Computed values

Compound & Symmetry & System & Functional & Remark & Result \\
\hline
Ni5Ge & - & thin film exposing the (100) face, thickness ≈ 11 Å & HSE & - & net spin moment 0.58 Bohr magnetons per atom \\
tetragonal Ca2PdZn4Si3 & P-4m2, No. 115 & silver at the zinc position (site 1 of 3), on 1 of 12 sublattice sites & GGA-PBEsol & doubtful: it relaxed to a cell whose proportions differ from the given one's by over 8% & DOS within ~0.4 eV of E_F 0.340 states/eV per atom \\
monoclinic chromium pentafluoride & C2/c, No. 15 & neutral vacancy on the fluorine sublattice (site 3 of 3), calculated in a cell of 36 atoms & HSE & doubtful & theoretical widest gap in the density of states around E_F 1.823 eV \\
orthorhombic ZrTiVN4 & Cmc21, No. 36 & - & HSE & - & enthalpy of formation -1.41 eV per atom \\
orthorhombic dicalcium cuprate & Immm, No. 71 & tellurium at the copper position, on 1 of 5 sublattice sites & r²SCAN & - & DOS within ~0.4 eV of E_F 0.134 states/eV per atom \\
Rb2K2BeAs2 & - & thin film exposing the (11-20) face, around 8 Å in thickness, indices relative to the ordered structure's axes & HSE & - & theoretical energy gap 0.74 eV \\
monoclinic LaNi6Cu6 & C2/m, No. 12 & neutral vacancy on the nickel sublattice (10-fold site), 26-atom supercell, elemental reference states & SevenNet-l3i5 (machine-learned potential) & - & E_form 1.26 eV \\
tetragonal Au5AgGa & P4/mmm, No. 123 & lithium at the gallium position, on 1 of 4 sublattice sites & r²SCAN+SOC & - & DOS within ~0.4 eV of E_F 0.298 states/eV per atom \\
cubic MnRu2As & Fm-3m, No. 225 & neutral vacancy on the ruthenium sublattice, calculated in a cell of 32 atoms & PBEsol+DMFT & - & max. long-lived d moment (PM state) 3.644 μB; largest instantaneous d-shell moment m_inst 3.786 μB \\
(010) orthorhombic Na3Sr2CaSb2Bi surface & Amm2, No. 38 & 7.0 Å thick & AM05 & - & electron affinity χ 1.79 eV \\
Pt2AuAg8 & C2/m & (001) surface, 6.1 Å film & HSEsol & - & theoretical energy gap 0.00 eV \\
Ga2TeS & - & isolated sheet & MS-PBEl & doubtful & electron affinity χ 3.64 eV \\
cubic Pt7Ag & Fm-3m, No. 225 & neutral hydrogen interstitial defect, 32-atom cell, Pt-rich growth conditions & HSE & doubtful: it includes the strain energy of another functional's geometry & E_form 0.28 eV \\
IrCoGa2 & P4/mmm & (110) surface, 8.3 Å film & HSE & doubtful & work function Φ 4.70 eV \\
orthorhombic La3Pt2Cu2Ge4 & Immm, No. 71 & - & r²SCAN & - & DOS within ~0.4 eV of E_F 0.587 states/eV per atom \\
rhombohedral GeSb2Se2Te2 & R-3m, No. 166 & - & r²SCAN+rVV10 & - & DOS within ~0.2 eV of E_F 0.111 states/eV per atom \\